DFT results

| formula | space group | case | method | remark | ²⁹Si A-tensor principal component of least magnitude [MHz] | intermediate-magnitude principal value of the ²⁹Si hyperfine tensor [MHz] | largest-magnitude principal component of A(²⁹Si) [MHz] |
|---|---|---|---|---|---|---|---|
| beta-trisilicon tetranitride | - | N vacancy (V_N), charge -2, spin 1/2, on the N site with 3 Si at a mean 1.74 Å, about Cs symmetry, nucleus: Si with 4 N at 1.70 to 1.75 Å, 3.23 Å from the atom with the most spin | HSE06 | the isotropic part lacks core polarization | -66.0 | -66.0 | -75.2 |
| 4H-SiC | P63mc | vacancy of Si next to interstitial H, 4H polytype, charge 0, spin 3/2, on the hexagonal site of Si, about C3v symmetry, nucleus: Si with 4 C at 1.88 to 1.89 Å, 4.61 Å from the atom with the most spin, mean of 3 alike | HSE06 | a state with opposed spins is lower; not HSE06's ground state; the isotropic part lacks core polarization | -1.35 | -1.43 | -2.74 |